Simulation summary

1. IrPdSi2 in Pmn21, (100) surface, 5.2 Å thick film: PET-MAD-S 1.6 (machine-learned potential) surface energy 1.91 J/m2
2. wurtzite AlN, (10-10) surface, 13.5 Å thick film: MEAM (force field) surface energy 1.61 J/m2
3. high-temperature tetragonal NbO5P, (100) surface, 9.7 Å thick film: GGA-PBEsol surface energy 1.28 J/m2
4. KCaCO3F in P-6m2, (11-20) surface, 5.2 Å film: GGA-PBE surface energy 0.41 J/m2
5. thortveitite-type Lu2O7Si2, (110) surface, 5.3 Å thick film: revPBE (remark: doubtful: it includes the strain energy of another functional's geometry) surface energy 1.00 J/m2
6. O4TiV in Cmmm, (100) surface, 9.8 Å thick film: MACE-MPA-0 (machine-learned potential) surface energy 0.48 J/m2
7. GaAlN2 in R-3m, (11-20) surface, 7.3 Å film: GGA-PBEsol surface energy 2.67 J/m2
8. InScSe3 in P63/mmc, (11-20) surface, 4.3 Å thick film: GGA-PBEsol surface energy 0.27 J/m2
9. Pd5PtSi3 in Amm2, (010) surface, 16.8 Å thick film: GGA-PBE surface energy 1.38 J/m2
10. C5NbTa4 in C2/m, (100) surface, 13.7 Å thick film: vdW-DF-C09 (remark: doubtful: it includes the strain energy of another functional's geometry) surface energy 3.95 J/m2
11. Cl3Gd in P63/m, (0001) surface, 6.1 Å thick film: GGA-PBEsol surface energy 0.44 J/m2
12. Li4Cl3Br in R-3m, (11-20) surface, 5.6 Å film: PET-OMat-S (machine-learned potential) surface energy 0.33 J/m2
13. Pb2SSe in P3m1, (11-20) surface, 10.4 Å thick film: GGA-PBEsol surface energy 0.43 J/m2
14. AsGa3Sb2 in P3m1, (11-20) surface, 6.3 Å thick film: CHGNet 0.3.0 (machine-learned potential) surface energy 0.23 J/m2
15. AlBN2 in Pmc21, (010) surface, 10.0 Å thick film: TPSS (remark: doubtful: it includes the strain energy of another functional's geometry) surface energy 2.87 J/m2
16. Pb3SSe2 in P-3m1, (11-20) surface, 8.7 Å thick film: r²SCAN (remark: doubtful: it includes the strain energy of another functional's geometry) surface energy 0.32 J/m2